Calculated properties

CaMg3 in P6_3/mmc, hexagonal, Hf substituting for Ca, substituted fraction x = 1/12 by GGA-PBEsol -> density of electronic states g(E) within roughly 0.4 eV on either side of the Fermi level 0.628 states/eV per atom
CaMn2O8 in P-3m1 by r2SCAN+rVV10 -> volume per atom 14.0 Å^3/atom
MoRu3Ni2(010) surface in Amm2, orthorhombic, film thickness 4.0 Å by GGA-PBEsol -> density of electronic states g(E) within roughly 0.2 eV on either side of the Fermi level 1.384 states/eV per atom, spin polarisation in the vicinity of the Fermi level -3.02 %, largest atomic spin magnetic moment 0.565 μB
Co4PdNi(11-20) surface in P-6m2, hexagonal, film thickness 3.8 Å by PBEsol+SOC -> surface formation energy 2.57 J/m2
WC-type niobium nitride, Mo substituting for Nb, 12.5% Mo doping by rev-vdW-DF2 -> density of electronic states g(E) within roughly 0.4 eV on either side of the Fermi level 0.169 states/eV per atom
alpha-Ga4GeO8, Pb substituting for Ga (6-fold site), substituted fraction x = 1/8 by r²SCAN -> lattice constant a 12.56 Å, unit-cell parameter b 3.068 Å, unit-cell parameter c 9.585 Å, average distance from the dopant site to its 6 nearest neighbors 2.257 Å, ΔV/V (per-atom volumes) 6.550 %
Sc2SiSe(11-20) surface in R-3m, rhombohedral, film thickness 7.6 Å by HSE -> work function 4.10 eV
Co5NiAg2 in Cm, monoclinic, neutral Co vacancy (site 1 of 5), 24-site supercell by HSE -> density of electronic states g(E) within roughly 0.4 eV on either side of the Fermi level 0.265 states/eV per atom, spin polarisation in the vicinity of the Fermi level -19.57 %, net spin magnetisation per cell 30.65 μB, largest atomic spin magnetic moment 2.167 μB
LaIrAs2(11-20) surface in R-3m, rhombohedral, film thickness 8.1 Å by GGA-PBEsol -> calculated electronic band gap 0.00 eV
HgInAsSe in R3m, rhombohedral, Ti substituting for In, substituted fraction x = 1/7 by r²SCAN -> lattice constant a 4.322 Å, unit-cell parameter c 21.30 Å, average distance from the dopant site to its 4 nearest neighbors 2.506 Å, ΔV/V (per-atom volumes) -1.013 %
BeTl2GeTe4 in I-42m, tetragonal by r²SCAN -> calculated minimum direct energy gap 0.781 eV
In3Ga3PAs5 in P1, triclinic by PBEsol+D3(BJ) (remark: doubtful: it includes the strain energy of another functional's geometry) -> Ga6PAs5–In6PAs5 mixing energy (Cm endmembers as reference) 17.54 meV/atom